Simulation summary

| compound | space group | case | lab value | theory | remark | result |
|---|---|---|---|---|---|---|
| AlBAs2 | P-6m2 | - | - | vdW-DF-cx | - | density of states within about 0.2 eV of the Fermi energy 0.082 states/eV per atom |
| hafnium silicate (HfSiO4) | Cmmm | under biaxial strain of +2.4% in the (001) plane, other dimensions fixed | - | DFT (PBE) | - | average nearest-neighbour interatomic distance 1.897 Å; smallest first-neighbour distance of hafnium 2.067 Å; d_max from Hf to its first coordination shell 2.178 Å |
| copper(II) sulfide (CuS) | P42/mmc | under biaxial strain of +2% in the (001) plane | - | DFT (PBEsol) | doubtful | εzz (z normal to the (001) plane) -1.450 % |
| SiC | Imm2 | - | SiC (3C, F-43m): Debye temperature 1200 K (300 K); SiC (4-layer polytype, P63mc): Young's modulus 440 GPa (ceramic, mixed 4H/6H, powder with 0.22 wt% O, 3.19 g/cm3); SiC (phase not stated): longitudinal speed of sound 12021 m/s (ceramic, direct sintered, density 3.147 g/cm3, ultrasonic), transverse speed of sound 7.54 km/s (ceramic, armour-grade tile, density 3.152 g/cm3, ultrasonic); SiC (α, P63mc): shear modulus 178 GPa (ceramic, 298 K, sintered), Poisson's ratio 0.16 (ceramic, sintered) | MACE-MPA-0 (machine-learned potential) | - | VRH shear modulus G 86.04 GPa; Young's modulus (Voigt–Reuss–Hill average) 221.4 GPa; VRH Poisson's ratio 0.287; longitudinal sound velocity vl (polycrystalline) 9.931 km/s; shear sound speed (polycrystalline) 5.431 km/s; Debye temperature derived from elastic moduli 800.8 K |
| RhCo | R-3m | at 3 GPa | - | DFT (LDA) | - | net magnetic moment μ 0.65 μ_B/atom |
| Hf2ZrTiO8 | P-4m2 | - | - | DFT (PBE) | doubtful: the differences between the cells may be largely numerical noise or rounding | electron band mass 1.33 mₑ |
| MgZnGe2O6 | R3 | +2.4% uniaxial strain along [11-20] | - | mBJ | doubtful | reciprocal of the direction-averaged inverse hole effective mass 2.314 mₑ |
| Mn3CuZn4 | Im-3m | under biaxial strain of -1% in the (111) plane | - | DFT (PBE) | - | lattice parameter a 5.974 Å; ρ_calc 7.633 g/cm³; average nearest-neighbour interatomic distance 2.579 Å; smallest first-neighbour distance of zinc 2.579 Å; d_max from Zn to its first coordination shell 2.608 Å |
| MgO2 | Pa-3 | +0.5% biaxial strain in the (110) plane | - | DFT (LDA) | - | lowest ω_opt(Γ) (< 0 if imaginary) 219.3 cm-1; orientationally averaged electronic relative permittivity εr,∞ 3.012; static refractive index n(0) averaged over directions 1.735 |
| alpha-lithium gallate | R-3m | under uniaxial strain of -1% in the [0001] direction | - | PET-OMat-S (machine-learned potential) | - | lowest ω_opt(Γ) (< 0 if imaginary) 189.9 cm-1 |
| InAlSb2 | R3m | under uniaxial strain of -2% in the [0001] direction | - | DFT (r2SCAN) | - | reciprocal of the direction-averaged inverse hole effective mass 0.109 mₑ |
| lanthanum lutetium oxide (LaLuO3) | P3m1 | - | LaLuO3 (perovskite, Pnma): static permittivity 22 (single crystal) | DFT (PBE) | - | ε(0) 23.6 |